First-principles data

Task: estimate the PBEsol ΔSCF on HSE06 geometries result for a Zr atom (bonded to 6 O at 1.99 to 2.61 Å; 2.2 Å from the defect's centre; 0.6 Å into the amorphous ZrO2 from the interface) at an O vacancy (charge +2; 0.3 Å into the amorphous Al2O3 from the interface) in a stack of bilayer of a-ZrO2 on top of a-Al2O3 (remark: atoms' shifts narrowly missed their lab check; one small model of the interface; includes a wider rearrangement of the stack; atoms move off their sites; the defect has rebonded away from its first site).
Answer: final-state (screening) contribution to the Zr 3d binding energy shift relative to the same atom in the defect-free structure -0.04 eV